Task: estimate the rev-vdW-DF2 result for Ta3O8 (Pmma) (remark: open d shells are described poorly without a U).
Answer: shortest O-O distance 2.419 Å, shortest O-Ta distance 1.906 Å and shortest Ta-Ta distance 3.330 Å

Q: What does rev-vdW-DF2 give for W17O47 (P2/m) (remark: open d shells are described poorly without a U)?
A: The shortest O-O distance is 2.357 Å, the shortest O-W distance is 1.813 Å and the shortest W-W distance is 3.286 Å.

Task: estimate the r2SCAN result for the (001) twin boundary in monoclinic ZrO₂ (remark: may depend on the cell's size).
Answer: shortest O-O distance 2.52 Å, shortest O-Zr distance 2.02 Å and shortest Zr-Zr distance 3.34 Å

Q: What does r2SCAN give for the (321) twin boundary in rutile TiO2 (remark: may depend on the cell's size; a lower structure may exist; the boundary is a wide layer)?
A: The shortest O-O distance is 2.46 Å, the shortest O-Ti distance is 1.74 Å and the shortest Ti-Ti distance is 2.87 Å.

Q: What does rev-vdW-DF2 give for Magnéli phase Ti₇O₁₃ (remark: has imaginary modes; open d shells are described poorly without a U)?
A: The shortest O-O distance is 2.581 Å, the shortest O-Ti distance is 1.839 Å and the shortest Ti-Ti distance is 2.824 Å.